Calculated properties

Within DFT-HSE06, C on Si's site next to S on Si's site in diamond cubic Si (Fd-3m) (charge +1, spin 1/2, about C3v symmetry, nucleus: Si with 4 Si at 2.35 to 2.36 Å, 5.53 Å from the atom with the most spin, mean of 3 alike) (remark: sensitive to the k-mesh; rough, as it's sensitive to the k-mesh; the isotropic part lacks core polarization) is found to have a ²⁹Si isotropic hyperfine coupling constant of -8.71 MHz and an anisotropic ²⁹Si hyperfine constant b (A∥ = a + 2b) of -1.91 MHz.